Computed values

diffusion of the pair of substitutional As and a vacancy on Si sites along the (131) twin boundary in C54 TiSi2 (with a the shortest axis and c the longest) was studied in DFT-PBEsol (remark: not checked against measurements), where its point-defect segregation energy from bulk TiSi₂ (negative if exothermic) equals -1.24 eV.
Within RPBE, diffusion of the pair of substitutional C and a vacancy on Si sites along the coincidence interface of C54 TiSi2(001) with Si-terminated 3C-SiC(111) (matched at 3:7 surface cells, rotated by 10.7°, SiC strained by 1.6% and 1%, with a the shortest axis and c the longest) (remark: the same calculation in r2SCAN missed its lab check; an idealized interface) is found to have a point-defect segregation energy from bulk TiSi₂ (negative if exothermic) of -2.95 eV.
diffusion of the interstitial O along the coincidence interface of C54 TiSi2(001) with Ru(0001) (matched at 1:3 surface cells, rotated by 29.9°, Ru strained by 2% and 1.4%, with a the shortest axis and c the longest) was studied in DFT-PBEsol (remark: the same calculation in r2SCAN missed its lab check; an idealized interface), where its point-defect segregation energy from bulk TiSi₂ (negative if exothermic) equals -0.58 eV.